Calculations on GaRhTi$_{2}$ in P4/mmm with DFT-r2SCAN yield a colour parameter L* of 79, an a* coordinate in CIELAB color space of -1, a b* of 4 and a metric chroma C*$_{ab}$ of 4.